First-principles data

| Compound | Symmetry | Functional | Energy of formation [eV per atom] |
|---|---|---|---|
| Nb2TeSe3I4 | P1 | r2SCAN+D4 | -0.64 |